First-principles data

At the LDA+U level, Fe2P2O7 in C2/m shows a net magnetic moment μ of 0.73 Bohr magnetons per atom.
At the GGA-PBEsol level, a (110) slab of MoMn2Ga in Fm-3m, no. 225 (slab thickness = 6.2 Å) shows a net magnetic moment μ of 0.74 Bohr magnetons per atom.
At the DFT-LDA level, KFeCl3 in C2/m, no. 12 shows a net magnetic moment μ of 0.80 Bohr magnetons per atom.
At the HISS level, the (010) surface of Cs4RhO4 in C2/m (9.9 Å film) shows a net magnetic moment μ of 0.33 Bohr magnetons per atom.
At the HISS level, a (010) slab of strontium iron niobate in P2_1/c, no. 14 (slab thickness = 11.1 Å) (remark: not the ground state) shows a net magnetic moment μ of 0.50 Bohr magnetons per atom.
According to r2SCAN meta-GGA, Ti2V4Co5Ir in Imm2, no. 44 has a net magnetic moment μ of 0.82 Bohr magnetons per atom.
According to HSEsol, YbCoNiSi2 in F222, no. 22 has a net magnetic moment μ of 0.21 Bohr magnetons per atom.
At the DFT-LDA level, Ag2MnCr2S6 in C2/m shows a net magnetic moment μ of 0.82 Bohr magnetons per atom.